DFT results

Q: What does r2SCAN+rVV10 give for Im-3m Ta(110) on R-3m RbLaS2(0001)?
A: The shortest distance across is 3.72 Å and the interface dipole is 2.45 eV.

Task: estimate the r2SCAN+rVV10 result for Heusler Co₂MnGe(100)/orthorhombic CaZrO₃(010).
Answer: shortest distance across 1.89 Å and interface dipole 0.726 eV

Task: estimate the r2SCAN+rVV10 result for cubic ScAl₃(100)/cubic GaSb(100).
Answer: shortest distance across 2.59 Å and interface dipole -0.411 eV

Q: What does r2SCAN+rVV10 give for cubic Si(111)/tetragonal AgGaSe₂(110)?
A: The shortest distance across is 2.31 Å.

Task: estimate the r2SCAN+rVV10 result for antiperovskite Na₃OCl(100)/cubic Si(100), lattice match 2.
Answer: shortest distance across 1.65 Å and interface dipole -3.19 eV

Task: estimate the r2SCAN+rVV10 result for Fm-3m Au(100) on Amm2 BaTiO3(100).
Answer: shortest distance across 2.52 Å and interface dipole 0.849 eV

Q: What does r2SCAN+rVV10 give for bcc W(110)/β-YSF(0001)?
A: The shortest distance across is 2.13 Å and the interface dipole is 0.250 eV.

Q: What does r2SCAN+rVV10 give for fcc Cu(100)/perovskite CaSnO₃(010)?
A: The shortest distance across is 1.99 Å and the interface dipole is -0.0716 eV.

Q: What does r2SCAN+rVV10 give for Pnma Cs2S(100) on Fd-3m Ca2Ta2O7(100)?
A: The shortest distance across is 2.43 Å and the interface dipole is -2.92 eV.

Q: What does r2SCAN+rVV10 give for cubic Si(110)/rhombohedral CuRhO₂(101̄4), lattice match 2?
A: The shortest distance across is 1.67 Å.

Q: What does r2SCAN+rVV10 give for P-62m TaN(10-10) on P3121 BaZnO2(0001)?
A: The shortest distance across is 2.04 Å and the interface dipole is 1.43 eV.

Q: What does r2SCAN+rVV10 give for Pm-3n Nb3Sn(111) on R-3m Sb2Te2Se(0001)?
A: The shortest distance across is 2.80 Å and the interface dipole is -1.12 eV.